First-principles data

We ran RPBE on rescaled r2SCAN geometries on Cl(i) in RuTi in Pm-3m, cubic (at 1 bar Cl2, assuming no compound formation) (remark: not checked against measurements) and found that its log10 of the solubility in Cl atoms per host atom (100 °C) is -74.8, its log10 of the solubility in Cl atoms per host atom (400 °C) is -43.6 and its log10 of the solubility in Cl atoms per host atom (800 °C) is -29.1.
When the bound vacancy–chlorine pair in titanium in P6_3/mmc, hexagonal (vacancies in thermal equilibrium, HCl and H2 partial pressures of 1 bar each, neglecting compound formation) is calculated with r2SCAN+rVV10 on rescaled r2SCAN geometries (remark: not checked against measurements), the log10 of the solubility in Cl atoms per host atom (100 °C) is -23.1, the log10 of the solubility in Cl atoms per host atom (400 °C) is -14.7 and the log10 of the solubility in Cl atoms per host atom (800 °C) is -10.7.